Simulation summary

B1 BaS(001) slab, 16.1 Å film / PET-MAD-S 1.6 (machine-learned potential) / surface energy 0.38 J m⁻²
In2Al3P2As3(11-20) slab (space group R3m), 4.1 Å film / PET-OMat-S (machine-learned potential) / surface energy 0.50 J m⁻²
TiAl4(100) slab (space group C2/m), 10.9 Å film / PBE / surface energy 1.35 J m⁻²
MnP-type PdSi (space group Pnma), (010) surface, 3.5 Å film / PBEsol (remark: doubtful: it includes the strain energy of another functional's geometry) / surface energy 1.45 J m⁻²